Simulation summary

formula  symmetry  method  avg. distance from Sr to its 4 NNs [angstrom]
SrC2N2S2  C2/c  PBEsol  2.642